DFT results

At the r²SCAN level, hexagonal CuFe3Nb2 (No. 194) shows a largest atom-resolved magnetic moment of 2.39 μ_B, a saturation magnetization of 0.00 T, an abs(P(E_F)) of 0.00 % and a ferromagnetic stabilization energy relative to the lowest competing magnetic order of -93.4 meV per magnetic atom.

At the r2SCAN+DMFT at 600 K with J = 0.65 eV and a fixed double counting, paramagnetic level, tetragonal Ga2RhFe (No. 139) (j: 0.65, double counting: fixed, bands: r2scan, kelvin: 600) shows a PM-state E_gap (DMFT) of 0.0 eV, a largest long-lived local moment along one axis in paramagnetic DMFT of 0.94 μ_B and a largest single-axis instantaneous local moment from dynamical mean-field theory of 1.87 μ_B.

According to HSE06, tetragonal Mn2NaCsP2 (No. 129) has a computed minimum direct band gap of 1.55 eV.

According to r²SCAN, inverse perovskite BaLiH3 has a mean atomic volume of 12.8 A^3/atom.